First-principles data

crystal; symmetry; system; method; remark; E_form (EF at midgap) [eV]
Ag3NSeO3; R3c; vacancy on the nitrogen sublattice, in equilibrium with the phases into which the crystal would decompose; r²SCAN with HSE06 band edges; Its formation energy is below zero at every Fermi level, so either the crystal takes up this defect in bulk, or a competing phase that would limit it isn't listed; -0.95